[PBEsol] Al5NP3As [Imm2]: longitudinal speed of sound in a polycrystal = 7.464 km/s, transverse speed of sound in a polycrystal = 4.116 km/s, elastic Debye temperature = 518.2 K
[PBEsol] Pd6MgIn [Cmmm]: longitudinal speed of sound in a polycrystal = 4.652 km/s, transverse speed of sound in a polycrystal = 2.165 km/s, elastic Debye temperature = 292.2 K
[PET-OMAD-S (machine-learned potential)] B2 PdAl: longitudinal speed of sound in a polycrystal = 5.344 km/s, transverse speed of sound in a polycrystal = 2.605 km/s, elastic Debye temperature = 360.8 K
[PET-OMAD-S (machine-learned potential)] In3AlSbAs3 [Amm2]: longitudinal speed of sound in a polycrystal = 4.056 km/s, transverse speed of sound in a polycrystal = 2.192 km/s, elastic Debye temperature = 238.8 K
[PBEsol] MgHg2Hf3Ti3Ag3 [Cmm2]: longitudinal speed of sound in a polycrystal = 3.977 km/s, transverse speed of sound in a polycrystal = 2.056 km/s, elastic Debye temperature = 258.5 K
[PBEsol] Zn4SiGe3O12 [P-1]: longitudinal speed of sound in a polycrystal = 7.712 km/s, transverse speed of sound in a polycrystal = 4.235 km/s, elastic Debye temperature = 673.4 K
[PBEsol] Hf2ScRu4In [P2/m]: longitudinal speed of sound in a polycrystal = 5.130 km/s, transverse speed of sound in a polycrystal = 2.731 km/s, elastic Debye temperature = 358.9 K
[PET-MAD-S 1.6 (machine-learned potential)] Sc6Si2C [Fm-3m]: longitudinal speed of sound in a polycrystal = 6.905 km/s, transverse speed of sound in a polycrystal = 3.879 km/s, elastic Debye temperature = 486.4 K
[PBEsol] BaSrAl4S8 [C222]: longitudinal speed of sound in a polycrystal = 4.801 km/s, transverse speed of sound in a polycrystal = 2.732 km/s, elastic Debye temperature = 313.7 K
[SevenNet-0 (machine-learned potential)] HfNbMn2 [Fm-3m]: longitudinal speed of sound in a polycrystal = 4.491 km/s, transverse speed of sound in a polycrystal = 1.276 km/s, elastic Debye temperature = 175.7 K
[PBEsol] BaSr3Cu2Si4O14 [Cm]: longitudinal speed of sound in a polycrystal = 5.840 km/s, transverse speed of sound in a polycrystal = 3.061 km/s, elastic Debye temperature = 422.3 K
[PBEsol] Al4Si2SeS [I-4]: longitudinal speed of sound in a polycrystal = 6.544 km/s, transverse speed of sound in a polycrystal = 3.553 km/s, elastic Debye temperature = 418.3 K
[PBEsol] Cm3CdO4 [Pm-3m] (remark: not the ground state): longitudinal speed of sound in a polycrystal = 3.895 km/s, transverse speed of sound in a polycrystal = 1.927 km/s, elastic Debye temperature = 262.0 K
[PBEsol] HfNb2TiO8 [Cmm2]: longitudinal speed of sound in a polycrystal = 7.229 km/s, transverse speed of sound in a polycrystal = 3.689 km/s, elastic Debye temperature = 543.5 K
[PBEsol] HfTa4Ti3Si4 [Amm2]: longitudinal speed of sound in a polycrystal = 5.916 km/s, transverse speed of sound in a polycrystal = 3.534 km/s, elastic Debye temperature = 464.1 K
[PBEsol] SnSiGe2Se8 [C2]: longitudinal speed of sound in a polycrystal = 2.610 km/s, transverse speed of sound in a polycrystal = 1.504 km/s, elastic Debye temperature = 164.6 K
[SevenNet-l3i5 (machine-learned potential)] AgAuSn [F-43m]: longitudinal speed of sound in a polycrystal = 2.593 km/s, transverse speed of sound in a polycrystal = 0.427 km/s, elastic Debye temperature = 51.02 K
[PET-OMat-S (machine-learned potential)] Mg6Si2N [Fm-3m]: longitudinal speed of sound in a polycrystal = 6.887 km/s, transverse speed of sound in a polycrystal = 4.025 km/s, elastic Debye temperature = 516.3 K
[PBEsol] MnPt2Al [P4/mmm] (remark: not the ground state): longitudinal speed of sound in a polycrystal = 4.710 km/s, transverse speed of sound in a polycrystal = 2.447 km/s, elastic Debye temperature = 336.2 K
[HSE06] Nb3CoC4 [Pm-3m]: longitudinal speed of sound in a polycrystal = 8.684 km/s, transverse speed of sound in a polycrystal = 5.117 km/s, elastic Debye temperature = 767.8 K
[PBEsol] BaSr2Cu3As3 [R32]: longitudinal speed of sound in a polycrystal = 4.419 km/s, transverse speed of sound in a polycrystal = 2.582 km/s, elastic Debye temperature = 301.5 K
[PBEsol] Rh2Ni [Pmmn]: longitudinal speed of sound in a polycrystal = 6.132 km/s, transverse speed of sound in a polycrystal = 3.320 km/s, elastic Debye temperature = 474.1 K
[PET-OMat-S (machine-learned potential)] In2AlGa5Sb2As6 [Fmm2]: longitudinal speed of sound in a polycrystal = 4.291 km/s, transverse speed of sound in a polycrystal = 2.456 km/s, elastic Debye temperature = 271.6 K
[SevenNet-l3i5 (machine-learned potential)] Co5Se8 [F-43m]: longitudinal speed of sound in a polycrystal = 3.369 km/s, transverse speed of sound in a polycrystal = 1.571 km/s, elastic Debye temperature = 199.0 K